GaN, gallium-on-nitrogen antisite defect (Ga_N), charge 0, spin 1, about C3v symmetry, nucleus: Ga with 3 N at 1.92 to 1.94 Å and 1 Ga at 2.30 Å, 2.3 Å from the atom with the most spin, mean of 3 alike | HSE06 hybrid DFT (remark: the isotropic part lacks core polarization) | smallest-magnitude principal value of the ⁶⁹Ga hyperfine tensor: 224 MHz | ⁶⁹Ga principal hyperfine coupling constant (second largest in magnitude): 224 MHz | largest-magnitude principal value of the ⁶⁹Ga hyperfine tensor: 329 MHz
monoclinic Ga2O3, carbon-for-oxygen substitution (C_O), charge +1, spin 1/2, on the O site with 3 Ga at a mean 1.87 Å, about Cs symmetry, nucleus: Ga with 5 O at 1.91 to 2.10 Å and 1 C at 2.27 Å, 2.27 Å from the atom with the most spin | HSE06 hybrid DFT (remark: this charge is never the stable one; the isotropic part lacks core polarization) | smallest-magnitude principal value of the ⁶⁹Ga hyperfine tensor: 188 MHz | ⁶⁹Ga principal hyperfine coupling constant (second largest in magnitude): 192 MHz | largest-magnitude principal value of the ⁶⁹Ga hyperfine tensor: 279 MHz